Computed values

Task: estimate the r²SCAN+rVV10 result for Ac₃CuSiSe₇ (P6₃, hexagonal).
Answer: minimum interband spacing to the next-higher band over near-edge electron states 0.44 eV, electron effective mass in the lightest direction 0.55 m₀, heaviest principal electron mass 0.93 m₀, energy of the lowest opposite-spin conduction state above the conduction band minimum 0.00 eV, interband spacing to the next-higher band at the electron band edge 0.66 eV and minimum VB1–VB2 splitting over states near the VBM 0.00 eV

Q: What does r²SCAN+rVV10 give for rutile zinc fluoride (remark: or more)?
A: The minimum interband spacing to the next-higher band over near-edge electron states is 5.00 eV and the interband spacing to the next-higher band at the electron band edge is 5.00 eV.

Task: estimate the r²SCAN+rVV10 result for La₃CuSnSe₇ (P6₃, hexagonal).
Answer: minimum interband spacing to the next-higher band over near-edge electron states 0.37 eV, electron effective mass in the lightest direction 0.49 m₀, heaviest principal electron mass 1.13 m₀, energy of the lowest opposite-spin conduction state above the conduction band minimum 0.00 eV, interband spacing to the next-higher band at the electron band edge 0.73 eV and minimum VB1–VB2 splitting over states near the VBM 0.00 eV

Q: What does r²SCAN+rVV10 give for GaS₂ (P1̄, triclinic)?
A: The minimum interband spacing to the next-higher band over near-edge electron states is 0.89 eV, the electron effective mass in the lightest direction is 0.21 m₀, the heaviest principal electron mass is 1.88 m₀, the energy of the lowest opposite-spin conduction state above the conduction band minimum is 0.00 eV, the interband spacing to the next-higher band at the electron band edge is 1.23 eV and the minimum VB1–VB2 splitting over states near the VBM is 1.55 eV.

Q: What does r²SCAN+rVV10 give for LiZnBeAlSe₄ (Pc, monoclinic)?
A: The minimum interband spacing to the next-higher band over near-edge electron states is 0.46 eV, the electron effective mass in the lightest direction is 0.19 m₀, the heaviest principal electron mass is 0.32 m₀, the energy of the lowest opposite-spin conduction state above the conduction band minimum is 0.00 eV, the interband spacing to the next-higher band at the electron band edge is 0.59 eV and the minimum VB1–VB2 splitting over states near the VBM is 0.01 eV.

Task: estimate the r²SCAN+rVV10 result for La₃CuSiSe₇ (P6₃, hexagonal).
Answer: minimum interband spacing to the next-higher band over near-edge electron states 0.40 eV, electron effective mass in the lightest direction 0.70 m₀, heaviest principal electron mass 0.96 m₀, energy of the lowest opposite-spin conduction state above the conduction band minimum 0.00 eV, interband spacing to the next-higher band at the electron band edge 0.61 eV and minimum VB1–VB2 splitting over states near the VBM 0.00 eV

Task: estimate the r²SCAN+rVV10 result for silicon disulfide (P2₁/c, monoclinic).
Answer: minimum interband spacing to the next-higher band over near-edge electron states 0.81 eV, electron effective mass in the lightest direction 0.38 m₀, heaviest principal electron mass 0.88 m₀, energy of the lowest opposite-spin conduction state above the conduction band minimum 0.00 eV, interband spacing to the next-higher band at the electron band edge 0.95 eV and minimum VB1–VB2 splitting over states near the VBM 0.00 eV

Q: What does r²SCAN+rVV10 give for gallium(III) sulfide (Cmc2₁, orthorhombic)?
A: The minimum interband spacing to the next-higher band over near-edge electron states is 0.14 eV, the electron effective mass in the lightest direction is 0.30 m₀, the heaviest principal electron mass is 0.57 m₀, the energy of the lowest opposite-spin conduction state above the conduction band minimum is 0.00 eV, the interband spacing to the next-higher band at the electron band edge is 0.20 eV and the minimum VB1–VB2 splitting over states near the VBM is 0.06 eV.

Q: What does r²SCAN+rVV10 give for arsenic trisulfide (P6₃cm, hexagonal)?
A: The minimum interband spacing to the next-higher band over near-edge electron states is 0.00 eV, the electron effective mass in the lightest direction is 0.80 m₀, the heaviest principal electron mass is 1.65 m₀, the energy of the lowest opposite-spin conduction state above the conduction band minimum is 0.00 eV, the interband spacing to the next-higher band at the electron band edge is 0.14 eV and the minimum VB1–VB2 splitting over states near the VBM is 1.01 eV.

Q: What does r²SCAN+rVV10 give for Zn₂Be₈Se₇S₃ (P1, triclinic)?
A: The minimum interband spacing to the next-higher band over near-edge electron states is 0.07 eV, the electron effective mass in the lightest direction is 0.34 m₀, the heaviest principal electron mass is 1.11 m₀, the energy of the lowest opposite-spin conduction state above the conduction band minimum is 0.00 eV, the interband spacing to the next-higher band at the electron band edge is 0.40 eV and the minimum VB1–VB2 splitting over states near the VBM is 0.01 eV.

Task: estimate the r²SCAN+rVV10 result for Mg2HgZnSe4 (I-42m).
Answer: minimum interband spacing to the next-higher band over near-edge electron states 1.89 eV, electron effective mass in the lightest direction 0.15 m₀, heaviest principal electron mass 0.19 m₀, energy of the lowest opposite-spin conduction state above the conduction band minimum 0.00 eV, interband spacing to the next-higher band at the electron band edge 1.96 eV and minimum VB1–VB2 splitting over states near the VBM 0.00 eV

Q: What does r²SCAN+rVV10 give for TlSmS2 (R-3m)?
A: The minimum interband spacing to the next-higher band over near-edge electron states is 0.16 eV, the electron effective mass in the lightest direction is 0.59 m₀, the heaviest principal electron mass is 8.99 m₀, the energy of the lowest opposite-spin conduction state above the conduction band minimum is 0.00 eV, the interband spacing to the next-higher band at the electron band edge is 0.25 eV and the minimum VB1–VB2 splitting over states near the VBM is 1.07 eV.